Computed values

Q: What does HSE06 give for an O atom (bonded to 2 Si at 1.61 to 1.72 Å with an angle of 146°; 3.3 Å from the defect's centre; 0.8 Å into the Si from the interface) at interstitial H (charge -1; 3.1 Å into the Si from the interface) in a stack of SiO2 film on the Si(001) substrate in model 2 (remark: one small model of the interface)?
A: The IAO atomic charge of oxygen in the electronic ground state is -0.94 e.

Task: estimate the HSE06 result for an O atom (bonded to 4 Hf at 2.07 to 2.79 Å; 1.9 Å from the defect's centre; 2.2 Å into the monoclinic HfO2 from the interface) at an O vacancy (charge +2; 1.5 Å into the monoclinic HfO2 from the interface) in a stack of monoclinic HfO2(001) on amorphous SiO2 (remark: one small model of the interface).
Answer: IAO atomic charge of oxygen in the electronic ground state -0.82 e

Q: What does HSE06 give for an O atom (bonded to 1 Si at 1.62 Å and 2 Hf at 2.14 to 2.17 Å; 0.5 Å into the amorphous HfO2 from the SiO2/HfO2 interface nearest the channel's upper face) in a stack of HfO2/SiO2 on a (110)-oriented silicon substrate (remark: one small model of the interface)?
A: The IAO atomic charge of oxygen in the electronic ground state is -0.85 e.